First-principles data

At the rev-vdW-DF2 level, the reaction HfH(cyclo[CCHCHCHCH])(NH)* → Hf(cyclo[CCHCHCHCH])(NH)* + H* on Hf/N-terminated HfN(100) shows a Hf-H distance in the transition state (breaking bond) of 3.40 Å, a magnitude of the transition state's imaginary frequency (rigid slab) of 368 cm-1, a net Bader charge on the adsorbate in the transition state of -1.22 e and a zero-point correction to the forward barrier of -0.08 eV.